formula & symmetry & case & functional & remark & result \\
\hline
Ag1 In1 Mg1 Sn1 & P3m1 & - & PET-MAD-S 1.6 (machine-learned potential) & without LO-TO splitting & highest phonon wavenumber at q = 0 (without LO–TO splitting) 198 cm^-1 \\
As7 P5 Ru3 & P1 & - & HSE & - & mean atomic volume 17.3 Å3/atom \\
Ba1 Br1 H3 Sr1 & C2/m & - & WC & - & mean atomic volume 19.0 Å3/atom \\
MnSn4 & Fmmm & - & HSE12s & - & theoretical E$_{gap}$ 0.00 eV \\
Al2 As1 Ni3 & R$\bar{3}$m & - & r²SCAN & - & formation energy -0.33 eV per atom \\
γ′-GaSe & - & -4.5% isotropic strain within the (0001) plane & r2SCAN+D3(BJ) & - & strain energy 43.52 meV per atom; mean in-plane normal stress in the tension-positive convention -6.717 GPa \\
In3AsSb2 & P-3m1 & - & GGA-PBEsol & - & formation energy -0.01 eV per atom \\
Li1 Na3 O4 Sr2 & Cm & +1% isotropic strain within the (100) plane & RS-DDH & - & theoretical E$_{gap}$ 5.65 eV \\
Li1 S1 Te1 Y1 & R$\bar{3}$m & - & BEEF-vdW & - & lowest zone-center optical phonon frequency (negative if imaginary) 31.14 cm^-1 \\
Ga2 Pt1 Rh3 & P$\bar{3}$m1 & constrained to the Rh$_{3}$NiGa$_{2}$ lattice & r²SCAN & - & density of states within about 0.2 eV of the Fermi energy 0.471 states/eV per atom \\
Ti$_{2}$ZnN MAX phase & - & - & HISS & without LO-TO splitting & highest phonon wavenumber at q = 0 (without LO–TO splitting) 633 cm^-1 \\
LiSb3O4Br2 & Amm2 & - & r²SCAN & - & density ρ 5.614 g/cm³; average nearest-neighbor distance 2.356 Å; cell length a 5.343 Å; lattice parameter b 5.354 Å; lattice parameter c 12.33 Å; mean distance between the Br site and its first-shell neighbors 3.592 Å \\
RuCu & Pmma & - & r²SCAN & - & mean atomic volume 12.7 Å3/atom \\
TaHfMoP3 & R3 & - & PET-OMAD-S (machine-learned potential) & - & stiffness matrix element C44 179.3 GPa; Poisson's ratio (Hill) 0.247; polycrystalline longitudinal sound velocity 5.876 km s⁻¹; S-wave velocity of the polycrystalline material 3.407 km s⁻¹; Debye temperature from elastic constants 450.0 K \\
Al1 Ir2 Ti1 & I4/mmm & - & LDA & - & lowest zone-center optical phonon frequency (negative if imaginary) 131.1 cm^-1 \\
L10 FePt & - & - & PET-OMat-S (machine-learned potential) & - & lowest zone-center optical phonon frequency (negative if imaginary) 155.0 cm^-1 \\
PdIn & Pm-3m & -0.8% uniaxial strain along [110] & r²SCAN & without LO-TO splitting & highest phonon wavenumber at q = 0 (without LO–TO splitting) 144 cm^-1 \\
Mn2 N1 & P6$_{3}$/mmc & +3.6% isotropic strain within the (0001) plane & TPSS & - & mean atomic volume 9.1 Å3/atom \\
Mo3 Ru1 W2 & P4/mmm & constrained to the Ta$_{3}$W$_{2}$Ru lattice & GGA-PBEsol & - & ρ × λ parallel to the c axis 12.82 10⁻¹⁶ Ω m² \\
Mg1 O6 Si1 Y2 & I4/m & - & WC & doubtful: it includes the strain energy of another functional's geometry & formation energy -3.31 eV per atom \\
MgAg2SnS4 & I-4 & - & GGA-PBEsol & - & theoretical E$_{gap}$ 0.67 eV \\
Ge1 S1 Sc4 Se2 & P2/m & - & r²SCAN & - & formation energy -1.75 eV per atom \\
Cu3Au-type Pt$_{3}$Sn & - & - & optB88-vdW & - & lowest zone-center optical phonon frequency (negative if imaginary) 78.73 cm^-1 \\
As1 Au2 In1 Se4 & P1 & - & PET-OMat-S+D3(BJ) (machine-learned potential) & - & formation energy -0.08 eV per atom \\